Computed values

[HSE06 ΔSCF on r2SCAN geometries] amorphous In-Ga-Zn-O (In:Ga:Zn = 3:2:1), metal atom (of those within 4 Å) whose 1s level changes most at interstitial H (charge +1) (remark: not checked against measurements; a learned potential made the glass; without the cell's charged background, about 0.2 eV higher per unit of positive charge; some sites include a lasting rearrangement of the glass): core-level In 3d binding-energy shift (relative to its element's mean in the defect-free film, lowest of 12 sites where that is In) = -0.27 eV, core-level In 3d binding-energy shift (relative to its element's mean in the defect-free film, highest of 12 sites where that is In) = 0.72 eV, core-level Zn 2p binding-energy shift (relative to its element's mean in the defect-free film, mean over 4 sites where that is Zn) = 0.39 eV, core-level Zn 2p binding-energy shift (relative to its element's mean in the defect-free film, lowest of 4 sites where that is Zn) = 0.18 eV, core-level Zn 2p binding-energy shift (relative to its element's mean in the defect-free film, highest of 4 sites where that is Zn) = 0.69 eV
[HSE06 ΔSCF on r2SCAN geometries] amorphous In-Ga-Zn-O (In:Ga:Zn = 2:1:3), In atom (neighbours O at 2.06, 2.09, 2.12, 2.19 and 2.44 Å; nearest metal Ga at 3.40 Å; 2.34 Å from the defect) at an O vacancy (charge +2; the missing O was bonded to 2 In and 2 Zn; nearest metals In at 2.3 Å, In at 2.6 Å, Zn at 2.7 Å, Zn at 3.0 Å and Zn at 3.1 Å) (remark: not checked against measurements; a learned potential made the glass; without the cell's charged background, about 0.2 eV higher per unit of positive charge): core-level In 3d binding-energy shift (relative to its element's mean in the defect-free film) = 0.38 eV
[r2SCAN ΔSCF] amorphous In-Ga-Zn-O (In:Ga:Zn = 10:1:1), In atom (with a share of the trapped electrons; neighbours O at 2.09, 2.12, 2.12 and 2.20 Å; nearest metal Ga at 2.81 Å; 2.05 Å from the defect) at an O vacancy with one H 2.5 Å away (charge -1; as H on metal; the missing O was bonded to 3 In and 1 Ga; the metals nearest to the vacant site are Ga at 1.6 Å, In at 2.1 Å, In at 2.2 Å, In at 2.4 Å and In at 3.6 Å) (remark: not checked against measurements; a learned potential made the glass; the structure isn't a minimum in HSE06; metals trap two of the electrons, and in HSE06 such forms are almost never as stable as charge +1; without the cell's charged background, about 0.2 eV higher per unit of positive charge): core-level In 3d binding-energy shift (relative to its element's mean in the defect-free film) = -0.16 eV
[HSE06 ΔSCF on r2SCAN geometries] amorphous In-Ga oxide (In:Ga = 2:1), In atom (with a share of the trapped electrons; neighbours O at 2.12, 2.21 and 2.28 Å; nearest metal In at 3.28 Å; 3.05 Å from the defect) at an O vacancy holding one H (charge -1; as H on metal; the missing O was bonded to 2 In and 1 Ga; nearest metals Ga at 1.9 Å, In at 2.2 Å, In at 2.3 Å, In at 3.0 Å and In at 3.6 Å) (remark: not checked against measurements; a learned potential made the glass; it may ionize in a larger cell; metals trap two of the electrons, and in HSE06 such forms are almost never as stable as charge +1; includes a lasting rearrangement of the glass; without the cell's charged background, about 0.2 eV higher per unit of positive charge): core-level In 3d binding-energy shift (relative to its element's mean in the defect-free film) = -0.64 eV
[HSE06 ΔSCF on r2SCAN geometries] amorphous In-Zn-O with In:Zn = 5:1, In atom (neighbours O at 2.07, 2.17, 2.19 and 2.20 Å; H at 1.87 Å; nearest metal In at 3.04 Å; 1.87 Å from the defect) at interstitial H (charge -1; as H on metal; nearest metals In at 1.9 Å, In at 2.0 Å, Zn at 2.7 Å, In at 3.2 Å and In at 3.4 Å) (remark: not checked against measurements; a learned potential made the glass; usually not the lowest form at this charge; without the cell's charged background, about 0.2 eV higher per unit of positive charge): core-level In 3d binding-energy shift (relative to its element's mean in the defect-free film) = 0.26 eV
[LAK ΔSCF on r2SCAN geometries] amorphous In-Ga-Zn oxide (In:Ga:Zn = 3:1:1), In atom (neighbours O at 2.01, 2.14, 2.15 and 2.28 Å; H at 1.75 Å; nearest metal Ga at 2.97 Å; 1.75 Å from the defect) at an O vacancy with one H 2.7 Å away (charge -1; as H on metal; the missing O was bonded to 4 In; the metals nearest to the vacant site are In at 1.9 Å, In at 2.3 Å, In at 2.6 Å, In at 2.7 Å and In at 2.8 Å) (remark: not checked against measurements; a learned potential made the glass; it may ionize in a larger cell; metals trap two of the electrons, and in HSE06 such forms are almost never as stable as charge +1; without the cell's charged background, about 0.2 eV higher per unit of positive charge): core-level In 3d binding-energy shift (relative to its element's mean in the defect-free film) = -0.33 eV
[r2SCAN ΔSCF] amorphous In-Zn-O with In:Zn = 1:2, In atom (neighbours O at 2.08, 2.13, 2.18, 2.19, 2.25 and 2.31 Å; nearest metal Zn at 3.04 Å), sample 6, generated by quenching, no defect introduced (remark: not checked against measurements; a learned potential made the glass): core-level In 3d binding-energy shift (relative to its element's mean in the defect-free film) = -0.29 eV
[r2SCAN ΔSCF] amorphous In-Ga-Zn-O (In:Ga:Zn = 5:1:6), In atom (neighbours O at 1.99, 2.09, 2.12 and 2.49 Å; H at 1.77 Å; nearest metal Zn at 2.94 Å; 1.77 Å from the defect) at an O vacancy holding one H (charge +1; as H on metal; the missing O was bonded to 2 In and 2 Zn; nearest metals In at 1.8 Å, In at 2.1 Å, Zn at 2.4 Å, Zn at 2.7 Å and Zn at 2.9 Å) (remark: not checked against measurements; a learned potential made the glass; includes a lasting rearrangement of the glass; without the cell's charged background, about 0.2 eV higher per unit of positive charge): core-level In 3d binding-energy shift (relative to its element's mean in the defect-free film) = 0.14 eV
[LAK ΔSCF on r2SCAN geometries] amorphous In-Ga-Zn-O (In:Ga:Zn = 2:1:1), In atom (neighbours O at 2.09, 2.12, 2.17 and 2.25 Å; H at 1.79 Å; nearest metal Ga at 2.90 Å; 1.79 Å from the defect) at an O vacancy holding one H (charge -1; as H on metal; the missing O was bonded to 1 In, 2 Ga and 1 Zn; nearest metals Ga at 1.6 Å, Ga at 1.6 Å, Zn at 2.1 Å, In at 2.1 Å and In at 3.7 Å) (remark: not checked against measurements; a learned potential made the glass; it may ionize in a larger cell; metals trap two of the electrons, and in HSE06 such forms are almost never as stable as charge +1; without the cell's charged background, about 0.2 eV higher per unit of positive charge): core-level In 3d binding-energy shift (relative to its element's mean in the defect-free film) = -0.08 eV
[LAK ΔSCF on r2SCAN geometries] amorphous In-Ga-Zn-O (In:Ga:Zn = 1:3:2), In atom (with a share of the trapped electrons; neighbours O at 2.11, 2.22, 2.35, 2.45 and 2.49 Å; nearest metal In at 2.74 Å; 5.95 Å from the defect) at interstitial H (charge -1; as a hydroxyl; nearest metals Ga at 2.3 Å, Zn at 2.5 Å, Zn at 3.0 Å, In at 3.2 Å and Zn at 3.4 Å) (remark: not checked against measurements; a learned potential made the glass; metals trap two of the electrons, and in HSE06 such forms are almost never as stable as charge +1; without the cell's charged background, about 0.2 eV higher per unit of positive charge): core-level In 3d binding-energy shift (relative to its element's mean in the defect-free film) = -0.77 eV
[LAK ΔSCF on r2SCAN geometries] amorphous In-Ga-Zn-O (In:Ga:Zn = 4:1:1), metal with a share of the trapped electrons at an O vacancy (charge 0) (remark: not checked against measurements; a learned potential made the glass; some sites may ionize in a larger cell; some sites aren't minima in HSE06; some sites include a lasting rearrangement of the glass): core-level In 3d binding-energy shift (relative to its element's mean in the defect-free film, mean over the 7 sites where it's bonded to 5 O) = -0.22 eV
[r2SCAN ΔSCF] amorphous In-Ga-Zn oxide (In:Ga:Zn = 2:3:1), In atom (with a share of the trapped electrons; neighbours O at 2.13, 2.20, 2.37 and 2.42 Å; nearest metal Zn at 2.82 Å; 5.24 Å from the defect) at interstitial H (charge -1; as a hydroxyl; nearest metals Ga at 2.5 Å, In at 2.7 Å, In at 2.8 Å, In at 3.0 Å and Ga at 3.0 Å) (remark: not checked against measurements; a learned potential made the glass; it may ionize in a larger cell; metals trap two of the electrons, and in HSE06 such forms are almost never as stable as charge +1; without the cell's charged background, about 0.2 eV higher per unit of positive charge): core-level In 3d binding-energy shift (relative to its element's mean in the defect-free film) = -0.74 eV
[HSE06 ΔSCF on r2SCAN geometries] amorphous In-Zn-O with In:Zn = 1:1, In atom (neighbours O at 2.17, 2.20, 2.20, 2.23, 2.30 and 2.45 Å; nearest metal In at 3.03 Å), sample 5, generated by quenching, no defect introduced (remark: not checked against measurements; a learned potential made the glass): core-level In 3d binding-energy shift (relative to its element's mean in the defect-free film) = 0.46 eV
[LAK ΔSCF on r2SCAN geometries] amorphous In-Zn-O with In:Zn = 1:3, In atom (neighbours O at 2.05, 2.07, 2.17, 2.28, 2.35 and 2.47 Å; nearest metal Zn at 3.18 Å), sample 5, generated by quenching, no defect introduced (remark: not checked against measurements; a learned potential made the glass): core-level In 3d binding-energy shift (relative to its element's mean in the defect-free film) = 0.00 eV
[HSE06 ΔSCF on r2SCAN geometries] amorphous In-Zn-O with In:Zn = 2:1, In atom (neighbours O at 2.05, 2.11, 2.12, 2.20 and 2.33 Å; nearest metal Zn at 3.03 Å; 2.74 Å from the defect) at interstitial H (charge +1; as a hydroxyl; nearest metals In at 2.6 Å, In at 2.6 Å, In at 2.7 Å, Zn at 2.8 Å and Zn at 2.9 Å) (remark: not checked against measurements; a learned potential made the glass; without the cell's charged background, about 0.2 eV higher per unit of positive charge): core-level In 3d binding-energy shift (relative to its element's mean in the defect-free film) = 0.33 eV
[r2SCAN ΔSCF on HSE06 geometries] amorphous HfO₂ film on amorphous InGaZn₄O₇, In atom (bonded to 4 O at 2.02 to 2.11 Å; 2.4 Å from the defect's centre; 3.8 Å into the amorphous InGaZn4O7 from the interface) at an O vacancy (charge +2; 5.5 Å into the amorphous InGaZn4O7 from the interface) in a stack (remark: atoms' shifts narrowly missed their lab check; one small model of the interface; includes a wider rearrangement of the stack): core-level In 3d binding-energy shift (relative to the same atom without the defect) = 0.52 eV
[PBEsol ΔSCF on HSE06 geometries] amorphous SiO₂ film on amorphous InGaZnO₄, In atom (bonded to 5 O at 2.04 to 2.35 Å; 2.5 Å from the defect's centre; 4.5 Å into the amorphous InGaZnO4 from the interface) at C on O's site with added H (charge +5; 5.2 Å into the amorphous InGaZnO4 from the interface) in a stack (remark: atoms' shifts narrowly missed their lab check; one small model of the interface; includes a wider rearrangement of the stack; an unsure alignment; atoms move off their sites): core-level In 3d binding-energy shift (relative to the mean line inside the amorphous InGaZnO4 without the defect) = 0.58 eV, initial-state part of the In 3d shift (relative to the mean line inside the amorphous InGaZnO4 without the defect) = 0.71 eV, final-state (screening) part of the In 3d shift (relative to the mean line inside the amorphous InGaZnO4 without the defect) = -0.13 eV
[LAK ΔSCF on r2SCAN geometries] amorphous In-Ga-Zn-O (In:Ga:Zn = 2:1:2), In atom (neighbours O at 2.09, 2.12, 2.18 and 2.18 Å; H at 1.81 Å; nearest metal Zn at 2.87 Å; 1.81 Å from the defect) at interstitial H (charge -1; as H on metal; nearest metals In at 1.8 Å, Zn at 1.9 Å, Ga at 2.7 Å, Zn at 2.8 Å and In at 3.6 Å) (remark: not checked against measurements; a learned potential made the glass; usually not the lowest form at this charge; includes a lasting rearrangement of the glass; without the cell's charged background, about 0.2 eV higher per unit of positive charge): core-level In 3d binding-energy shift (relative to its element's mean in the defect-free film) = 0.06 eV
[HSE06 ΔSCF on r2SCAN geometries] amorphous In-Ga-Zn-O (In:Ga:Zn = 1:2:1), In atom (with a share of the trapped electrons; neighbours O at 2.16, 2.24, 2.26, 2.48 and 2.49 Å; nearest metal Ga at 2.72 Å; 2.92 Å from the defect) at interstitial H (charge -1; as a hydroxyl; nearest metals Ga at 2.3 Å, Ga at 2.4 Å, In at 2.5 Å, Ga at 2.6 Å and In at 2.9 Å) (remark: not checked against measurements; a learned potential made the glass; metals trap two of the electrons, and in HSE06 such forms are almost never as stable as charge +1; includes a lasting rearrangement of the glass; without the cell's charged background, about 0.2 eV higher per unit of positive charge): core-level In 3d binding-energy shift (relative to its element's mean in the defect-free film) = -0.07 eV
[LAK ΔSCF on r2SCAN geometries] amorphous In-Ga-O with In:Ga = 3:1, In atom (neighbours O at 2.07, 2.09, 2.27 and 2.31 Å; H at 1.80 Å; nearest metal In at 3.09 Å; 1.8 Å from the defect) at interstitial H (charge -1; as H on metal; nearest metals In at 1.8 Å, In at 2.0 Å, Ga at 2.9 Å, In at 3.1 Å and In at 3.3 Å) (remark: not checked against measurements; a learned potential made the glass; usually not the lowest form at this charge; without the cell's charged background, about 0.2 eV higher per unit of positive charge): core-level In 3d binding-energy shift (relative to its element's mean in the defect-free film) = 0.22 eV
[r2SCAN ΔSCF] non-crystalline In₂O₃, In atom (with a share of the trapped electrons; neighbours O at 2.11, 2.23, 2.23, 2.28 and 2.42 Å; nearest metal In at 3.22 Å; 1.95 Å from the defect) at an O vacancy (charge 0; the missing O was bonded to 4 In; nearest metals In at 1.8 Å, In at 1.9 Å, In at 2.2 Å, In at 2.9 Å and In at 3.5 Å) (remark: not checked against measurements; a learned potential made the glass; it may ionize in a larger cell): core-level In 3d binding-energy shift (relative to its element's mean in the defect-free film) = -0.48 eV
[r2SCAN ΔSCF] amorphous In-Ga-Zn oxide (In:Ga:Zn = 1:3:6), In atom (neighbours O at 2.05, 2.07, 2.14, 2.24, 2.33 and 2.60 Å; nearest metal Zn at 2.98 Å), defect-free, quenched sample 5 (remark: not checked against measurements; a learned potential made the glass): core-level In 3d binding-energy shift (relative to its element's mean in the defect-free film) = 0.41 eV
[HSE06 ΔSCF on r2SCAN geometries] wurtzite GaN (P63mc), In on Ga's site next to a vacancy of Ga, charge -3, atom: In with 4 N at 2.03 to 2.16 Å, part of the defect (remark: such values missed their lab check, which had only other elements): core-level In 3d binding-energy shift (relative to In on Ga's site at charge 0) = -1.40 eV
[HSE06 ΔSCF on r2SCAN geometries] amorphous In-Ga oxide (In:Ga = 1:1), In atom (with a share of the trapped electrons; neighbours O at 2.15, 2.15, 2.16 and 2.32 Å; nearest metal Ga at 2.96 Å; 1.74 Å from the defect) at an O vacancy (charge 0; the missing O was bonded to 3 In and 1 Ga; nearest metals In at 1.7 Å, Ga at 1.8 Å, In at 2.2 Å, In at 2.6 Å and Ga at 3.0 Å) (remark: not checked against measurements; a learned potential made the glass): core-level In 3d binding-energy shift (relative to its element's mean in the defect-free film) = -0.92 eV